DFT results

| crystal | case | method | remark | isotropic ¹⁴N hfcc [MHz] | dipolar hyperfine coupling T of ¹⁴N (A∥ = A_iso + 2T) [MHz] | ¹⁴N nuclear quadrupole coupling constant [MHz] | electric field gradient asymmetry parameter | spin density integrated over the atom's Voronoi cell [electrons] | atomic s spin population ρ_s (PAW sphere) [electrons] |
|---|---|---|---|---|---|---|---|---|---|
| β-Si3N4 | complex of germanium at the silicon position and an interstitial hydrogen atom, charge 0, spin 1/2, about Cs symmetry, nucleus: N with 3 Si at 1.75 to 1.77 Å, 2.47 Å from the atom with the most spin | HSE06 | this charge is never the stable one | 8.01 | 4.32 | -1.67 | 0.30 | 0.080 | 0.004 |